copper chromium selenide Cu2CrSe4, substitutional bismuth on the copper site in a sheet, site fraction 1/8 | DFT (LDA) | workfunction: 5.1 eV
V3Ru5 (Pbam), (100) surface, 13.0 Å film | DFT-r2SCAN | workfunction: 4.2 eV
Sc2Ni2Si (C2/c), (010) surface, 10.0 Å film | DFT-HSE06 | workfunction: 3.7 eV
ordered MoP1.5As0.5 (Cm, monoclinic), (010) surface plane, slab thickness = 7.9 Å | DFT-HSE06 | workfunction: 4.3 eV
Nb2W8Mo (C2/m), (001) surface, 13.7 Å film | DFT-r2SCAN | workfunction: 3.9 eV
scandium carbide Sc2C (P-3m1, trigonal), (11-20) surface plane, slab thickness = 11.5 Å | DFT-PBEsol | workfunction: 3.1 eV
intermetallic BaZn2 (Imma, orthorhombic), (110) surface plane, slab thickness = 8.4 Å | AM05 | workfunction: 1.3 eV
intermetallic Zr3Pd2In (P4/mmm, tetragonal), (110) surface plane, slab thickness = 6.6 Å | DFT-PBEsol | workfunction: 3.8 eV
scheelite-type UGeO4, (001) surface plane, slab thickness = 11.0 Å | PBEsol+SOC (remark: doubtful) | workfunction: 4.3 eV
ordered CaCu2Si0.5Ge0.5 (P-3m1, trigonal), (10-10) surface plane, slab thickness = 7.1 Å | DFT-r2SCAN (remark: doubtful) | workfunction: 3.3 eV
MgPSe3, substitutional silicon on the phosphorus site in a sheet, 25% Si doping | DFT-r2SCAN (remark: doubtful) | workfunction: 6.6 eV
intermetallic MnCuGa (P-6m2, hexagonal), (11-20) surface plane, slab thickness = 10.2 Å | DFT-HSE06 (remark: doubtful) | workfunction: 4.5 eV
Fe2Co3Ge (P-3m1), (10-10) surface, 10.3 Å film | DFT-r2SCAN | workfunction: 4.1 eV
intermetallic Nb2Rh (I4/mcm, tetragonal), (101) surface plane, slab thickness = 6.0 Å | vdW-DF-C09 | workfunction: 4.1 eV
tungsten rhenium selenide WReSe4 (Pmmn, orthorhombic), two-dimensional crystal, 1L | rVV10 | workfunction: 4.5 eV
L12 AgPd3, (111) surface plane, slab thickness = 11.3 Å | vdW-DF-cx | workfunction: 5.2 eV